Simulation summary

Formula & Space group & Case & Functional & Remark & Result \\
\hline
free-standing HfO$_{2}$ slab (parent phase: monoclinic P21/c, orientation: (011), cation layers: 8) & - & 1 HF adsorbed on each surface per 37 Å² cell & r2SCAN+rVV10 & not checked against measurements; sensitive to the arrangement of H & abs. face-to-face vacuum-level offset 0.00 eV; ΔIP vs. bare film (bulk VBM reference, mean of both surfaces) 1.26 eV \\
a-Si$_{3}$N$_{4}$ slab terminated by NH$_{2}$ (4.3 nm⁻²) and NH (4.3 nm⁻²) & - & reaction N-H* + MoO2Cl2 → N-MoO2Cl* + HCl at a full inhibitor layer of CF3COOH (bound by CF3COOH + NH2* → C2O2F3* + NH3; 3.4 per nm²), less one molecule per cell,, cell footprint 1.16 nm² & HSE06-D3(BJ)//r2SCAN+rVV10 & not checked against measurements; its edge-sharing tetrahedra may be unusually reactive; one patch of a glass that a learned potential made; the slab has a lower form & transition-state energy relative to the separated reactants 0.00 eV; reaction barrier from the adsorbed state 1.02 eV; reaction energy before product desorption, relative to the separated reactants -0.02 eV; reaction energy including product desorption, relative to the separated reactants 0.06 eV \\
cluster of 2 Pd atoms on the clean W termination of WC(0001) & - & most stable isomer lying flat on the surface & r2SCAN+rVV10 & - & shortest intracluster Pd–Pd distance 2.92 Å; minimum distance to surface W atoms 2.59 Å; sum of the Bader charges of the cluster atoms -1.04 e; net Hirshfeld spin moment of the cluster 0.0 μB; cluster/support interaction energy with the isolated cluster kept at its adsorbed geometry (positive for attraction) 8.80 eV \\
pre-reaction complex of the gas-phase ligand exchange SiH3N(CH3)2 + AlCl3 → SiH2ClN(CH3)2 + AlHCl2 & - & total electron spin 0 & ωB97M-V//ωB97X-D3(BJ) & not checked against measurements & H$_{rel}$ (298 K, separated reactants as zero) -157.9 kJ/mol \\
amorphous InGaZnO_x (In/Ga/Zn molar ratio 2/1/1) & - & O atom (bonded to 3 In; 1.88 Å from the defect) at interstitial H (charge -1; as a hydroxyl; nearest metals In at 2.5 Å, Zn at 2.6 Å, Ga at 2.6 Å, In at 2.6 Å and In at 3.0 Å) & HSE06 on r2SCAN geometries & such values missed their lab check; a learned potential made the glass; it may ionize in a larger cell; metals trap two of the electrons, and in HSE06 such forms are almost never as stable as charge +1; includes a lasting rearrangement of the glass & nuclear quadrupole coupling constant C_Q of ¹⁷O 5.04 MHz \\
TiSi$_{2}$(001) (Strukturbericht C54, clean surface) & - & C atom (in C4H10Ga; bonded to 3 H and C; one of 2 alike) of reacted GaEt3 (split into C4H10Ga (on Si and Ti) and C2H5 (on Si and Ti)), areal coverage of 0.64 per square nanometer & r2SCAN+rVV10 & the thin slab distorts; the surface is metastable, as it has a lower form; other products may be lower & interatomic distance between bonded C and H atoms 1.09 Å; d(C–C) 1.53 Å; vertical offset Δz from the highest non-H atom of the pre-adsorption surface 3.6 Å \\
the aqueous cleavage of the Si-Si bond of Si(OH)F2-SiH3 (a cluster model of silicon) by F⁻ & - & 3 further explicit waters, etchant at 1 mol/L, an alternative to the lowest path found, associative path & LC-ωPBE-D3(BJ)/SMD//B3LYP-D4 & this method missed its lab check & Δ‡G at 25 °C (greatest increase from the reactants or any preceding local minimum) 91.3 kJ/mol \\
zinc-blende Si$_{0.5}$Ge$_{0.5}$ & F$\bar{4}$3m, No. 216 & sulfur-for-silicon substitution (S$_{Si}$), ordered compound, not a random alloy, M$_{tot}$(q = +1) = 1 μB, M$_{tot}$(q = 0) = 0 μB & r²SCAN & such barriers missed their lab check, and real ones can be far lower & Marcus barrier for electron capture in charge state +1 0.64 eV; classical hole capture barrier at charge 0 from the configuration coordinate diagram 2.24 eV; hole capture barrier from Marcus theory (initial charge state 0) 2.42 eV \\